{"compound": "gadolinium and silicon co-doped monoclinic Hf0.5Zr0.5O2 (P21/c) on 12.5% and 6.25% of cation sites respectively, with 3.12% of O sites vacant for charge compensation", "system": "σ = 0, single SQS configuration, Hf13Zr13Gd4Si2O62", "method": "DFT-LDA", "remark": "not checked against measurements; a more distorted form of the stress-free polar phase is lower", "E − E_Pca2_1 [meV per formula unit]": -2.2}
{"compound": "gaseous B(allyl)Cl2", "system": "name: (allyl)dichloroborane", "method": "ωB97X-D3(BJ)", "zero point energy (ZPE) [eV]": 2.110}
{"compound": "aqueous conversion of [Ba(C2H6O7P2)(H2O)6] (capped square antiprismatic, singlet, ligand bound by 1 alcohol OH and 2 phosphoryl O, protonated at coordinated alcohol O and phosphoryl O ×2) to [Ba(C2H6O7P2)(H2O)7] (capped square antiprismatic, singlet, ligand bound by 2 phosphoryl O, protonated at alcohol O and phosphoryl O ×2)", "system": "balanced by liquid water; ligand, in any protonation state: 1-hydroxyethane-1,1-diphosphonate", "method": "ωB97M-V/SMD//B3LYP-D4 with 12 explicit outer waters and a learned potential's vibrations", "remark": "not checked against measurements; unsure by about 10 kJ/mol", "ΔG⦵ at 25 °C [kJ/mol]": 36.0}
{"compound": "Sb substitutional at the Ga site of freestanding single-layer GaS", "method": "r²SCAN+rVV10", "remark": "such values missed their lab check", "acceptor level (0/-) above Ev [eV]": 2.28, "acceptor level (0/-) below Ec [eV]": 0.53, "ε(0/-1) − E_vac [eV]": -4.22, "double acceptor level (-/2-) above Ev [eV]": 3.14, "double acceptor level (-/2-) below Ec [eV]": -0.33, "ε(-1/-2) − E_vac [eV]": -3.35}
{"compound": "As_2O≡Ga• centre near the interface of Al2O3 on cation-terminated In0.5Ga0.5As(001)", "system": "depth 0.4 Å in In0.5Ga0.5As from interface 1, upper cation-terminated In0.5Ga0.5As(001)/Al2O3 interface", "method": "r2SCAN meta-GGA", "remark": "one site in one model; one charge is only metastable; the same calculation in HSE06 failed its lab check on Si and SiC", "+1/0 trap level above the In0.5Ga0.5As valence band edge [eV]": 0.56, "0/-1 trap level above the In0.5Ga0.5As valence band edge [eV]": 0.73}
{"compound": "the gas-phase dissociative ionization e⁻ + Ti(OEt)4 → Ti(OEt)3⁺ + OEt + 2 e⁻", "method": "r²SCAN-D4//ωB97X-D3(BJ)", "remark": "not checked against measurements; a structure keeps a stray imaginary mode", "reaction threshold energy from thermochemistry at 0 K [eV]": 10.26}
{"compound": "t-phase Hf0.5Zr0.5O2 (P42/nmc) with 6.25% Zn (cation-site basis) and 3.12% compensating O vacancies (O-site basis)", "system": "σ = 0, single SQS configuration, Hf15Zr15Zn2O62", "method": "DFT (PBEsol)", "remark": "not checked against measurements", "mean optical dielectric constant": 5.27}
{"compound": "HZO (HfZrO4)", "space_group": "Pc, #7", "system": "hydrogen-carbon pair (H_i–C_O), polar orthorhombic phase, Hf and Zr in alternate (001) planes, charge +3, on the O site with 2 Zr at 2.04 to 2.16 Å and 1 Hf at 2.13 Å, atom: C with 1 H at 1.09 Å, 2 O at 1.45 to 1.46 Å, 1 Hf at 2.22 Å and 2 Zr at 2.54 to 2.65 Å, part of the defect", "method": "HSE06 ΔSCF on r²SCAN geometries", "remark": "such values missed their lab check", "C 1s XPS chemical shift vs. C on the O site (q = -2) [eV]": 7.49}